Simulation summary

With r²SCAN, we obtain for Ca2Pd3Be in R-3m a formation energy of -0.63 eV atom⁻¹.